First-principles data

tetrataenite (NiFe) was studied in r2SCAN meta-GGA, where its density of states at the Fermi level equals 0.603 states/eV per atom, its mean Fermi velocity equals 5.410 10⁵ m/s, its spin polarisation near the Fermi level equals -54.76 % and its largest spin moment on one atom equals 2.951 μB. Experimentally, Fe0.5Ni0.5 (alloy, Fm-3m) has an ordered moment of 2.54 μB (single crystal, for Fe, 300 K, disordered, neutron scattering).

PtNiGe [P63/mmc] (at 10 GPa) was studied in GGA-PBEsol, where its density of states at the Fermi level equals 0.630 states/eV per atom.

Within vdW-DF-C09, CaF2-type NiSi2 is found to have a density of states at the Fermi level of 0.295 states/eV per atom and a mean Fermi velocity of 6.917 10⁵ m/s.

Within GGA-PBE, AgAl [Pmmn] (ε_biax = +2.4% in the (010) plane) is found to have a density of states at the Fermi level of 0.247 states/eV per atom, an energy relative to the unstrained cell of 4.522 meV/atom and a mean in-plane stress, positive in tension of 1.623 GPa.

Within DFT-LDA, TiNbAl6 [P4/mmm] is found to have a density of states at the Fermi level of 0.284 states/eV per atom.

Within GGA-PBE, TaVC2 [P-6m2] (at 3 GPa) is found to have a density of states at the Fermi level of 0.407 states/eV per atom and a mean Fermi velocity of 4.450 10⁵ m/s.

Within GGA-PBE, ZrWSi4 [F222] (on the lattice of TiWSi4) is found to have a density of states at the Fermi level of 0.285 states/eV per atom.

Within rVV10, Mn2AsBr [P3m1] (at 3 GPa) is found to have a density of states at the Fermi level of 0.577 states/eV per atom, a mean Fermi velocity of 1.761 10⁵ m/s and a largest spin moment on one atom of 3.205 μB.

Co2ZrSi2 [I4/mmm] (ε_biax = +3% in the (001) plane) was studied in GGA-PBE, where its density of states at the Fermi level equals 0.726 states/eV per atom.

Within rVV10, SnReS3Se [P3m1] is found to have a density of states at the Fermi level of 0.401 states/eV per atom, a spin polarisation near the Fermi level of 73.29 % and a largest spin moment on one atom of 0.833 μB.

Within GGA-PBE, LiAg3 [P63/mmc] is found to have a density of states at the Fermi level of 0.315 states/eV per atom.

Au7Ag [Pmmm] was studied in PW91, where its density of states at the Fermi level equals 0.285 states/eV per atom.

InCuS [Cmme] was studied in DFT-LDA, where its density of states at the Fermi level equals 0.219 states/eV per atom.

TiGe2 [Immm] was studied in GGA-PBE, where its density of states at the Fermi level equals 0.606 states/eV per atom and its mean Fermi velocity equals 5.660 10⁵ m/s.

Within r2SCAN meta-GGA, CuPH4 [Cmmm] (at 4 GPa) is found to have a density of states at the Fermi level of 0.133 states/eV per atom.

V2CO [R-3m] (ε_biax = +2% in the (0001) plane) was studied in GGA-PBE, where its density of states at the Fermi level equals 0.558 states/eV per atom, its mean Fermi velocity equals 3.742 10⁵ m/s and its mean in-plane stress, positive in tension equals 8.968 GPa.

rocksalt HfN [Fm-3m] was studied in r2SCAN meta-GGA, where its density of states at the Fermi level equals 0.300 states/eV per atom and its mean Fermi velocity equals 11.15 10⁵ m/s.

Within r2SCAN meta-GGA, W2AlN [P63/mmc] is found to have a density of states at the Fermi level of 0.407 states/eV per atom.

Within GGA-PBE, TiNbMo2 [Fm-3m] is found to have a density of states at the Fermi level of 1.199 states/eV per atom, a mean Fermi velocity of 4.754 10⁵ m/s, a shear modulus (Hill average) of 41.11 GPa, a Young's modulus (Hill average) of 115.2 GPa, an elastic constant C11 of 281.4 GPa and an elastic constant C12 of 148.1 GPa.

PdAg [P-6m2] was studied in DFT-LDA, where its density of states at the Fermi level equals 0.453 states/eV per atom and its mean Fermi velocity equals 7.023 10⁵ m/s.

silver subfluoride (Ag2F) [P-3m1] was studied in DFT-LDA, where its density of states at the Fermi level equals 0.131 states/eV per atom.

ErZrC2 [R-3m] was studied in GGA-PBEsol, where its density of states at the Fermi level equals 1.865 states/eV per atom, its mean Fermi velocity equals 1.269 10⁵ m/s, its spin polarisation near the Fermi level equals -75.42 % and its largest spin moment on one atom equals 2.807 μB.

Within GGA-PBEsol, Fe3NiO [Pm-3m] (remark: doubtful) is found to have a density of states at the Fermi level of 0.888 states/eV per atom and a spin polarisation near the Fermi level of -83.11 %.

Within rev-vdW-DF2, CdI2-type IrTe2 is found to have a density of states at the Fermi level of 0.657 states/eV per atom and a mean Fermi velocity of 5.247 10⁵ m/s.